Calculated properties

Task: estimate the r2SCAN result for Mg3CdHf4Ni6 (Pm).
Answer: average distance from the Ni site to its first coordination shell 2.771 Å